First-principles data

Formula; Symmetry; System; Theory; Remark; Result
non-crystalline In-Zn oxide of metal composition In:Zn = 2:1; -; In atom (bonded to 6 O at 2.09 to 2.35 Å), non-defective cell, melt-quench realization 5; LAK on r²SCAN geometries; "such values missed their lab check, which had only other elements; a learned potential made the glass"; indium-115 quadrupolar coupling C_Q 158 MHz
volume diffusion of Ru in fcc Cu; -; -; DFT (r2SCAN); this method missed its lab check; "energy penalty for substitutional occupancy by Ru relative to its most stable state there 0.00 eV; energy difference between the substitutional Ru–vacancy pair on Cu sites and the most stable state of Ru there 1.13 eV"
CH3N(CH3)CH2CHNCH2 surface species on a NiAl(100) slab with aluminum termination; -; -; r²SCAN+rVV10//rev-vdW-DF2; the same calculation in rev-vdW-DF2 missed its lab check; formation energy taking CH4(g), NH3(g) and H2(g) as reference states 3.67 eV
interstitial O atom near the interface of a HfO2 layer on Si(001); -; 0.5 Å into the amorphous HfO2 from interface 1, the upper (001) face of Si against HfO2, bonded to 1 Hf + 2 Si at charge 0, bonded to 1 Hf + 1 Si at charge -2, Fermi level at the VBM of Si, against O2 molecules; HISS; "one site in one model; the defect moves or rebonds away from this site; not converged with the cell's size; not checked against measurements"; E_form(q = 0) -4.64 eV
RhSi; No. 62; randomly distributed substitutional N on Rh sites, 12% of Rh sites, equivalent to 6.0 per 100 total lattice sites, no thermal vibrations, isotropic average; r²SCAN + Kubo-Greenwood on PBEsol geometries; "the true value may be far higher, owing to localization; the host has few or slow carriers, so it may be off severalfold; many defects may have changed form on relaxing"; "electrical resistivity in the T → 0 limit 303 uOhm cm; concentration-normalised residual resistivity of the defects 50 μΩ cm per % of sites"
non-crystalline Ga-Zn oxide of metal composition Ga:Zn = 2:1; -; "Ga atom (bonded to 3 O and 1 H; to 4 O without the defect; 1.69 Å from the defect) at interstitial H (charge -1; as H on metal; nearest metals Zn at 1.7 Å, Ga at 1.7 Å, Ga at 3.2 Å, Ga at 3.3 Å and Ga at 3.4 Å)"; HSE06 on r²SCAN geometries; "such values missed their lab check; a learned potential made the glass; usually not the lowest form at this charge; includes a lasting rearrangement of the glass"; gallium-71 quadrupolar coupling C_Q 25.1 MHz
the gas-phase oxygen transfer Ru(CH3)Cp(CO) + N2O → RuO(CH3)Cp(CO) + N2; -; -; PW6B95-D3(BJ)//ωB97X-D3(BJ); "the same calculation in ωB97M-V missed its lab check on activation energies; spin-contaminated; a far lower saddle may exist"; enthalpy of the singlet transition state relative to the separated reactants at 298 K 52.4 kJ/mol
beta-Si3N4; No. 176; Ir_Si defect, q = +1, w/o free-carrier scattering, directional avg.; HSE06 (partly with r²SCAN force constants) + T-matrix and Boltzmann transport; "the same calculation in r2SCAN missed its lab check on dopants that give free carriers; the defect's scattering is probably a little low; this method makes the pure crystal's conductivity far too high; a defect's relative effect may be much too large"; "defect concentration giving Δκ_L/κ_L,0 = −10% at 300 K 1.3e+18 per cm³; defect concentration giving Δκ_L/κ_L,0 = −50% at 300 K 2.3e+19 per cm³"